Task: estimate the r2SCAN+rVV10 result for C2H5 adsorbed on α-cristobalite SiO2(101) with 4.9 single silanols per nm² (coverage 0.61 per nm², intact).
Answer: surface deformation energy 0.06 eV, adsorbate deformation energy 0.01 eV, interaction energy between the distorted adsorbate and distorted surface -0.45 eV and non-local van der Waals contribution to the adsorption energy -0.15 eV

Q: What does r2SCAN+rVV10 give for SiH2(NEt2)2 adsorbed on Si(110), with one H on each top Si atom (non-dissociative adsorption, θ = 0.60 nm⁻²)?
A: The surface deformation energy is 0.01 eV, the adsorbate deformation energy is 0.01 eV, the interaction energy between the distorted adsorbate and distorted surface is -0.57 eV and the non-local van der Waals contribution to the adsorption energy is -0.43 eV.

Task: estimate the r2SCAN+rVV10 result for InMe3 adsorbed on bare monoclinic HfO2(-111) (non-dissociative adsorption, θ = 0.76 nm⁻²).
Answer: surface deformation energy 0.39 eV, adsorbate deformation energy 0.60 eV, interaction energy between the distorted adsorbate and distorted surface -2.57 eV and non-local van der Waals contribution to the adsorption energy -0.46 eV

Task: estimate the r2SCAN+rVV10 result for Ru(acac)3 adsorbed on amorphous Al2O3 with 7.2 OH per nm² (non-dissociative adsorption, θ = 0.45 nm⁻²) (remark: partly dissociated, with a bond stretched by over 18%; one small patch, and a learned potential made the glass; the surface is metastable, as it has a lower form; a bond of the surface opens).
Answer: surface deformation energy 1.43 eV, adsorbate deformation energy 2.28 eV, interaction energy between the distorted adsorbate and distorted surface -5.69 eV and non-local van der Waals contribution to the adsorption energy -0.71 eV

Q: What does r2SCAN+rVV10 give for AlMe2(OiPr) adsorbed on bare Cu(111) (non-dissociative adsorption, θ = 0.67 nm⁻²)?
A: The surface deformation energy is 0.08 eV, the adsorbate deformation energy is 0.80 eV, the interaction energy between the distorted adsorbate and distorted surface is -2.44 eV and the non-local van der Waals contribution to the adsorption energy is -0.65 eV.

Q: What does r2SCAN+rVV10 give for CoCp(CO)2 adsorbed on TiN(111), with a full layer of O in the places of the next N, and H on one O in three (coverage 1.08 per nm², intact) (remark: an idealized termination)?
A: The surface deformation energy is 0.05 eV, the adsorbate deformation energy is 0.02 eV, the interaction energy between the distorted adsorbate and distorted surface is -1.03 eV and the non-local van der Waals contribution to the adsorption energy is -0.50 eV.

Q: What does r2SCAN+rVV10 give for SiH4 on clean β-Si3N4(10-10) (non-dissociative adsorption, θ = 0.76 nm⁻²) (remark: at best metastable, as a reacted form is lower in r2SCAN+rVV10)?
A: The surface deformation energy is 0.22 eV, the adsorbate deformation energy is 0.15 eV, the interaction energy between the distorted adsorbate and distorted surface is -1.01 eV, the non-local van der Waals contribution to the adsorption energy is -0.17 eV, the zero-point energy change upon adsorption (ΔZPE) is 0.07 eV and the highest harmonic wavenumber of the adsorbate is 2309 cm⁻¹.